Formula & Symmetry & measured & Theory & Result \\
\hline
orthorhombic Tl2CuTaSe4 & Fddd & - & PBE & density 6.59 g/cm³; energy above competing phases 23 meV/atom; cohesive energy 3.82 eV/atom \\
LiH3F4 & R3 & - & r2SCAN & density 1.25 g/cm³ \\
orthorhombic yttrium(III) phosphate (YPO4) & Cmcm & YPO4 (I41/amd): density = 4.31 g/cm³ & r2SCAN & density 3.81 g/cm³; energy above competing phases 102 meV/atom; cohesive energy 6.34 eV/atom \\
double perovskite Ca2LuSbO6 & - & - & r2SCAN & density 6.14 g/cm³; energy above competing phases -46 meV/atom; cohesive energy 5.76 eV/atom \\
NaAu2As2 & Cmcm & - & r2SCAN & density 7.49 g/cm³; energy above competing phases 143 meV/atom; cohesive energy 2.89 eV/atom; states at Fermi level 0.30 per eV per atom \\
PdGa2 & Fm-3m & - & r2SCAN & density 7.87 g/cm³; energy above competing phases 20 meV/atom; cohesive energy 3.70 eV/atom; states at Fermi level 0.35 per eV per atom \\
monoclinic Li10Zr6S17 & C2/m & - & r2SCAN & density 3.18 g/cm³; energy above competing phases 23 meV/atom; cohesive energy 4.75 eV/atom \\
tetragonal LiNiSb & P4/nmm & - & r2SCAN & density 6.09 g/cm³; cohesive energy 3.33 eV/atom; states at Fermi level 0.654 per eV per atom \\
monoclinic niobium(IV) bromide (NbBr4) & C2/m & NbBr4 (orthorhombic): density = 4.86 g/cm³ (X-ray density) & r²SCAN+D4 & density 4.63 g/cm³; energy above competing phases -12 meV/atom \\
orthorhombic K2NbO3(OH) & Fdd2 & - & r2SCAN & density 3.70 g/cm³; energy above competing phases -10 meV/atom; cohesive energy 5.01 eV/atom \\
trigonal CdMn2Br6 & P-31m & - & r²SCAN+U+rVV10 & density 4.70 g/cm³; energy above competing phases 3 meV/atom \\
hexagonal Sr2GaSiC6 & P-6m2 & - & r2SCAN & density 3.79 g/cm³; cohesive energy 5.93 eV/atom; states at Fermi level 0.23 per eV per atom \\
NaAg2BiCl6 & R-3 & - & r²SCAN+rVV10 & density 4.28 g/cm³; energy above competing phases 13 meV/atom; cohesive energy 2.94 eV/atom \\
orthorhombic lanthanum rhodium oxide (LaRhO3) & Pnma & density = 7.866 g/cm³ (perovskite, from unit-cell volume) & r2SCAN & density 7.68 g/cm³; energy above competing phases -70 meV/atom; cohesive energy 5.97 eV/atom \\
CsRbBr5Cl & R3m & - & r²SCAN+rVV10 & density 4.03 g/cm³; energy above competing phases 22 meV/atom; cohesive energy 2.41 eV/atom \\
TlTe2 & I4/mmm & - & r2SCAN & density 6.81 g/cm³; energy above competing phases 47 meV/atom; cohesive energy 2.36 eV/atom; states at Fermi level 0.33 per eV per atom \\